crystal, space group, system, functional, "⟨d(B–Ge)⟩ (defect B, 3 neighbors, 64-site cell, 1 k-point) [Å]"
diamond-cubic Ge, Fd-3m, "As on Ge's site next to B on Ge's site, at the measured lattice, charge 0, C3v symmetry", GGA-PBEsol, 2.148